First-principles data

Compound; System; Functional; Remark; +1/0 CTL referenced to the 4H-SiC VBM [eV]
regular C-C bond with an added Cl atom near the SiO₂/polar-face 4H-SiC interface (model 4); depth 1.1 Å in the 4H-SiC, SiO₂ on Si-face (0001), interface 1; HSE; "one site in one model; a metastable level; the passivant doesn't stay bonded at the defect; the defect moves or rebonds away from this site; this method missed its lab check"; 1.38